Q: What does PET-OMat-S (machine-learned potential) give for As substituting for Se in sulvanite Cu3NbSe4 (P-43m) (1 in 16)?
A: The energy of substitution is 1.35 eV.